## LaYAg2Te4 (P21)
DFT (PBEsol) results
formation energy: -0.9 eV atom⁻¹

## tetragonal Hf₂SnSb₃ (P-4m2, #115)
hybrid DFT (HSE06) results
calculated energy gap: 0.0 eV

## PbC2O4 (C2/c)
M11 results
calculated energy gap: 9.7 eV

## monoclinic K₂PbHfTe₄ (P2/m, #10), at p = 1 GPa
DFT (r2SCAN) results
lowest zone-center optical phonon frequency (negative if imaginary): 38.70 cm-1

## monoclinic Na₂ZnGeSeS₃ (Cm, #8)
DFT (r2SCAN) results
static ε_r: 9

## LaRu2P2 (Fmmm)
DFT-LDA results
density of states within about 0.4 eV of the Fermi energy: 0.508 states/eV per atom

## orthorhombic VRuO₄ (Cmmm, #65)
DFT (PBEsol) results
bulk modulus K: 273 GPa

## tetragonal RbN₃ (P4/mmm, #123)
hybrid DFT (HSE06) results
calculated lowest direct bandgap: 5.062 eV

## Ag5In (P-62m)
DFT (PBEsol) results
density of states within about 0.2 eV of the Fermi energy: 0.278 states/eV per atom
polycrystalline shear modulus in the Voigt-Reuss-Hill approximation: 26.33 GPa
polycrystalline Young's modulus (Hill): 73.15 GPa
elastic stiffness coefficient c11: 147.0 GPa
elastic stiffness coefficient c12: 108.2 GPa
elastic stiffness coefficient c13: 74.69 GPa

## orthorhombic PbSi₇C₂Ge₆ (Imm2, #44)
DFT (r2SCAN) results
cell volume per atom: 19 Å³/atom

## tetragonal MgLi₄P₂ (P4₂/mnm, #136)
DFT (PBEsol) results
remark: without LO-TO splitting
highest Γ-point phonon frequency: 563 cm-1

## rhombohedral Pb₃CdSSe₃ (R3m, #160)
DFT (PBEsol) results
cell volume per atom: 26 Å³/atom

## BaBiO2Cl (I4mm)
WC results
cell volume per atom: 21 Å³/atom

## hexagonal Ca₂NCl (P6₃/mmc, #194)
evGW@r²SCAN results
calculated lowest direct bandgap: 4.487 eV

## rhombohedral Sr₄OSe₃ (R-3m, #166)
r²SCAN+D3(BJ) results
cell volume per atom: 27 Å³/atom

## monoclinic RbVCl₆ (C2/m, #12)
DFT (PBEsol) results
cell parameter a: 9.776 Å
unit cell dimension c: 8.091 Å
D_calc: 2.570 g cm⁻³
average nearest-neighbor distance ⟨d_NN⟩: 2.395 Å
β (conventional cell): 125.1 °

## hexagonal Ba₂Zn₂Sb₂O (P6₃/mmc, #194), keeping the Sr₂Zn₂Sb₂O lattice
AM05+U results
calculated energy gap: 0.4 eV

## trigonal Zr₃S₂Se₄ (P-3m1, #164), keeping the Pt₃S₂Se₄ lattice
rVV10 results
lowest zone-center optical phonon frequency (negative if imaginary): 54.56 cm-1

## V3Cr (Immm)
DFT (PBEsol) results
calculated energy gap: 0.0 eV

## cubic Ca₃PBr₃ (Pm-3m, #221), -0.5% axial strain in the [001] direction
DFT-LDA results
E_strained − E_unstrained: 0.225 meV atom⁻¹
σ (uniaxial, tension positive): -0.547 GPa

## orthorhombic Pt₅Al (Cmmm, #65)
DFT (r2SCAN) results
formation energy: -0.5 eV atom⁻¹

## monoclinic Rb₂KTlBr₄ (P2/m, #10)
MACE-MPA-0 (machine-learned potential) results
cell volume per atom: 40 Å³/atom

## MgZnPb2Br8 (C2/m), -4.5% uniaxial strain along [010]
HSE06+D3(BJ) results
calculated lowest direct bandgap: 3.574 eV
E_strained − E_unstrained: 8.078 meV atom⁻¹
σ (uniaxial, tension positive): -2.041 GPa

## tetragonal Hf₂GeN₄ (I-42d, #122)
r²SCAN+D3(BJ) results
CBM effective mass: 0.53 mₑ